Formula; Space group; Case; Method; Result
HfNi₂Si₂; I4/mmm; -; revTPSS; density of states within about 0.2 eV of the Fermi energy 0.526 states/eV per atom
Zr₂PtSi₂; Immm; -; LDA; density of states within about 0.2 eV of the Fermi energy 0.546 states/eV per atom
dihafnium sulfide; P6₃/mmc; uniaxial strain ∥ [112̄0]: +2.4%, transverse dimensions constant; optPBE-vdW; "density of states within about 0.2 eV of the Fermi energy 0.476 states/eV per atom; E_strained − E_unstrained 6.391 meV atom⁻¹; uniaxial stress (+ tensile, − compressive) 4.385 GPa"
Y2NBi; P4/nmm; -; PBEsol; "density of states within about 0.2 eV of the Fermi energy 0.111 states/eV per atom; VRH shear modulus G 33.03 GPa; VRH Young's modulus 86.67 GPa; elastic stiffness constant C11 129.5 GPa; elastic stiffness constant C12 105.7 GPa; elastic stiffness constant C13 25.17 GPa"
CaMgGa₃; I4̄m2; using the CaZnGa₃ cell parameters; AM05; density of states within about 0.2 eV of the Fermi energy 0.232 states/eV per atom
YRu₂Sb₂; I4/mmm; -; WC+SOC; density of states within about 0.2 eV of the Fermi energy 0.476 states/eV per atom
V₅Si; Cmmm; pressure: 1.5 GPa; LDA; density of states within about 0.2 eV of the Fermi energy 0.997 states/eV per atom
PdZn₇; Fm3̄m; -; HSE06; density of states within about 0.2 eV of the Fermi energy 0.185 states/eV per atom
Ti₂Ru; P4/mmm; -; PBEsol; "density of states within about 0.2 eV of the Fermi energy 0.902 states/eV per atom; unscreened plasma energy averaged over polarisation directions 4.237 eV; ħω_p,ab 4.612 eV; bare c-axis plasma frequency ω_p,c 3.364 eV; ⟨ρλ⟩ (orientational average) 9.753 10⁻¹⁶ Ω m²; ρλ figure of merit for basal-plane transport 8.492 10⁻¹⁶ Ω m²"
ZrTaAg; P4/nmm; -; r2SCAN; "density of states within about 0.2 eV of the Fermi energy 0.858 states/eV per atom; unscreened plasma energy averaged over polarisation directions 4.693 eV; ħω_p,ab 5.073 eV; bare c-axis plasma frequency ω_p,c 3.820 eV; ⟨ρλ⟩ (orientational average) 10.21 10⁻¹⁶ Ω m²; ρλ figure of merit for basal-plane transport 8.532 10⁻¹⁶ Ω m²"
AgAuS₂; C2/m; uniaxial [100] strain of -1%; rVV10; "density of states within about 0.2 eV of the Fermi energy 0.116 states/eV per atom; E_strained − E_unstrained 0.157 meV atom⁻¹; uniaxial stress (+ tensile, − compressive) -0.222 GPa"
La₃CSb; Pm3̄m; -; HISS+SOC; density of states within about 0.2 eV of the Fermi energy 0.572 states/eV per atom